Computed values

Formula & Symmetry & Method & Result \\
\hline
Li$_{2}$HgCl$_{4}$ & P$\bar{4}$2m & r2SCAN+rVV10 & mean net atomic charge of Li from Bader analysis 0.90 e; mean net atomic charge of Hg from Bader analysis 0.89 e; mean net atomic charge of Cl from Bader analysis -0.67 e \\
K$_{3}$AcNp$_{2}$Se$_{6}$ & C2/m & r2SCAN+rVV10 & shortest Np–Se bond length 2.95 Å; shortest Ac–Se bond length 3.09 Å; shortest K–Se bond length 3.26 Å \\